First-principles data

formula	space group	system	functional	result
orthorhombic GaAlNP	Pmm2	-	DFT (PBE)	frequency of the lowest Γ-point optical mode (negative values denote imaginary frequencies) 121.9 1/cm
orthorhombic Pb3ZrHf2O9	Pmm2	-	DFT (PBEsol)	frequency of the lowest Γ-point optical mode (negative values denote imaginary frequencies) -56.47 1/cm; mean electronic dielectric constant ε∞ 6.140; polarization-averaged long-wavelength refractive index 2.478
GaBCO	-	sheet	AM05	frequency of the lowest Γ-point optical mode (negative values denote imaginary frequencies) 117.6 1/cm
trigonal LaAgZnAs2	P3m1	-	DFT (PBEsol)	frequency of the lowest Γ-point optical mode (negative values denote imaginary frequencies) 54.69 1/cm
cubic ordered W0.5Mo0.5O3	Fm-3m	-	PW91	frequency of the lowest Γ-point optical mode (negative values denote imaginary frequencies) -699.1 1/cm
trigonal LaLuO3	P3m1	-	DFT (PBEsol)	frequency of the lowest Γ-point optical mode (negative values denote imaginary frequencies) 99.60 1/cm; mean electronic dielectric constant ε∞ 4.774; polarization-averaged long-wavelength refractive index 2.185; birefringence n∥ − n⊥ relative to the optic axis -0.032
anatase TiO2	I4_1/amd	+2% uniaxial strain along [001]	DFT (PBE)	frequency of the lowest Γ-point optical mode (negative values denote imaginary frequencies) 129.4 1/cm
fluorite-type CoSi2	Fm-3m	-	SevenNet-l3i5 (machine-learned potential)	frequency of the lowest Γ-point optical mode (negative values denote imaginary frequencies) 286.1 1/cm